## ScP3O9 (space group Cc)
r2SCAN meta-GGA results
mean on site force constant (Sc): 271 N/m
mean on site force constant (P): 1043 N/m
mean on site force constant (O): 400 N/m

## Ni2V2O7 (space group C2/m)
r²SCAN+U results
vibrational free energy (50 K): 70 meV/atom
vibrational free energy (100 K): 69 meV/atom
vibrational free energy (200 K): 60 meV/atom
vibrational free energy (298 K): 43 meV/atom
vibrational free energy (600 K): -43 meV/atom
vibrational free energy (1000 K): -212 meV/atom

## ordered PbZr0.5Ti0.5O3 (space group Cm), free carriers (electrons)
HSE06+SOC results
Seebeck coefficient at 300 K (doping 1e+18 per cm³): -492 μV/K
Seebeck coefficient at 300 K (doping 1e+19 per cm³): -296 μV/K
Seebeck coefficient at 300 K (doping 1e+20 per cm³): -123 μV/K
Seebeck coefficient at 300 K (doping 1e+21 per cm³): -35 μV/K

## ordered Mg2Ge0.5Si0.5 (space group P4/mmm)
HSE06+SOC results
undoped carriers of each sign (300 K): 4.3e+15 per cm³
undoped carriers of each sign (600 K): 7.2e+17 per cm³
undoped carriers of each sign (900 K): 5.7e+18 per cm³

## rhombohedral Al4C3 (space group R-3m)
r2SCAN meta-GGA results
band gap's slope at 300 K (by thermal expansion): 0.00 meV/K
band gap's zero point shift (by thermal expansion): 2 meV
band gap's shift at 300 K (by thermal expansion): 2 meV

## YAgMo2O8 (space group C2/m), holes
r²SCAN+SOC results
highest power factor over relaxation time (300 K): 12 ×10¹⁰ W/(m K² s)
highest power factor over relaxation time (600 K): 17 ×10¹⁰ W/(m K² s)
highest power factor over relaxation time (900 K): 17 ×10¹⁰ W/(m K² s)

## CaBi2FeO6 (space group R3)
r²SCAN+U results
mean phonon frequency (Ca): 240 cm-1
mean phonon frequency (Bi): 105 cm-1
mean phonon frequency (Fe): 231 cm-1
mean phonon frequency (O): 345 cm-1

## Bi4SiSe7 (space group P-3m1)
r²SCAN+rVV10 results
nearest neighbours (Si–Se): 2.78 Å
nearest neighbours (Bi–Se): 2.84 Å